Simulation summary

compound & symmetry & case & method & remark & result \\
\hline
hexagonal Au$_2$HgScSi$_2$ & P$\bar{6}$m2 & +1.5% (0001) biaxial strain & GGA-PBEsol & - & D(E) averaged from about 0.2 eV below to about 0.2 eV above E$_F$ 0.313 states/eV per atom; mean in-plane stress (negative in compression) 2.766 GPa \\
monoclinic C$_3$GeSi$_5$Sn & Cm & - & OFR2 & doubtful: the cell and its end members may not have kept one structure & enthalpy of mixing ΔH$_{mix}$ from the Imm2 end members Si$_5$C$_3$Ge$_2$ and Si$_5$C$_3$Sn$_2$ 11.65 meV atom⁻¹ \\
trigonal CdHgSe$_8$Zn$_6$ & P3m1 & - & r²SCAN & without LO-TO splitting & top zone-centre optical mode 243 cm^-1 \\
tetragonal Mo$_3$TaW & I4mm & - & GGA-PBEsol & - & compression modulus 276 GPa \\
hexagonal ZnS (zinc(II) sulfide) & P6$_3$mc & +0.5% strain applied along the [1$\bar{1}$00] axis & r²SCAN & - & strain energy E$_s$ 0.154 meV atom⁻¹; σ$_{uniaxial}$ (tensile > 0) 0.511 GPa \\
tetragonal Ca$_2$F$_2$Na$_2$SeTe & P4mm & - & HISS & - & lowest q = 0 optical phonon frequency ν$_{opt}$ (minus sign if imaginary) 53.46 cm^-1 \\
Cs2Li2MgZnS4 & C222 & - & GGA-PBEsol & - & compression modulus 31 GPa \\
Cd3HgZn2Se6 & Cm & - & PET-OMAD-S (machine-learned potential) & - & compression modulus 54 GPa \\